MnRuPtAl (space group No. 216); PET-OMat-S (machine-learned potential); shear modulus (VRH average) 97.85 GPa; Hill Young's modulus EH 252.6 GPa; elastic constant C11 296.6 GPa; elastic constant C12 153.3 GPa; elastic constant C44 120.6 GPa; Poisson's ratio (Hill) 0.291
ordered Mg₀.₂Zn₀.₈O (space group No. 12); MACE-MPA-0 (machine-learned potential); shear modulus (VRH average) 71.22 GPa; Hill Young's modulus EH 188.0 GPa; Poisson's ratio (Hill) 0.320; polycrystalline longitudinal elastic wave velocity vl 6.681 km s⁻¹; vt (polycrystal) 3.438 km s⁻¹; Debye temperature ΘD from the average sound velocity 530.6 K
Ba₂ZrTiN₄ (space group No. 82); optB88-vdW; shear modulus (VRH average) 28.00 GPa; Hill Young's modulus EH 76.08 GPa; elastic constant C11 183.5 GPa; elastic constant C12 62.80 GPa; elastic constant C13 73.26 GPa
HgCu3S3Te (space group R3m); SevenNet-l3i5 (machine-learned potential); shear modulus (VRH average) 7.24 GPa; Hill Young's modulus EH 20.99 GPa; elastic constant C11 84.66 GPa; elastic constant C12 61.32 GPa; elastic constant C13 58.93 GPa; elastic constant C33 105.7 GPa
Cs2SN2 (space group R-3m); PET-MAD-S 1.6+D3(BJ) (machine-learned potential); shear modulus (VRH average) 9.44 GPa; Hill Young's modulus EH 23.76 GPa; elastic constant C11 29.89 GPa; elastic constant C12 10.47 GPa; elastic constant C13 7.84 GPa; elastic constant C33 35.42 GPa
TaV₃CN (space group No. 8); PET-OMat-S (machine-learned potential); shear modulus (VRH average) 108.1 GPa; Hill Young's modulus EH 279.9 GPa; Poisson's ratio (Hill) 0.295; polycrystalline longitudinal elastic wave velocity vl 6.585 km s⁻¹; vt (polycrystal) 3.549 km s⁻¹; Debye temperature ΘD from the average sound velocity 521.0 K
Al₂CO (aluminum monoxycarbide) (space group No. 122); PET-OMAD-S (machine-learned potential); shear modulus (VRH average) 74.30 GPa; Hill Young's modulus EH 192.6 GPa; elastic constant C11 195.7 GPa; elastic constant C12 144.3 GPa; elastic constant C13 121.6 GPa; elastic constant C33 255.5 GPa
Mg₄ZrSnO₈ (space group No. 10); MACE-MPA-0 (machine-learned potential); shear modulus (VRH average) 73.73 GPa; Hill Young's modulus EH 187.8 GPa; maximum zone-centre vibrational frequency of the computational cell 666.0 cm-1; energy of mixing ΔE_mix (reference states: Mg₂ZrO₄ and Mg₂SnO₄, both in space group Pbam) 1.193 meV per atom; Poisson's ratio (Hill) 0.274; polycrystalline longitudinal elastic wave velocity vl 7.345 km s⁻¹